Calculated properties

formula	space group	method	highest mode slope [cm-1/GPa]	highest mode Gruneisen parameter	least Gruneisen parameter of modes from 50 cm-1	bulk modulus [GPa]
Mn$_3$AlB$_4$	Pmmm	r2SCAN meta-GGA	4.9	0.76	0.58	137